Calculated properties

LDA gives GaAl5As5P in Pmm2, No. 25 a hole mass (harmonic mean over directions) of 0.338 m_e and an energy of mixing from GaAl5As6 and GaAl5P6 in the Pmm2 structure of 2.242 meV/atom. PBE+D3(BJ) gives MgCdZn2O4 in Pm a hole mass (harmonic mean over directions) of 0.559 m_e and a highest zone-centre vibration of the computed cell of 551.3 cm⁻¹.